According to r2SCAN, the recoil ejection of W from the surface of bare W(110) (kick along the outward normal to the W atom, which has 10 W-W bonds to the surface and is outermost, 0.85 nm² cell at 0 K) has a mean length of its W-W bonds to the surface (before the kick) of 2.88 Å, a Bader partial charge on the recoil tungsten atom before it is kicked of -0.06 e and a mean Bader charge on the bonded W neighbors before the kick of -0.01 e.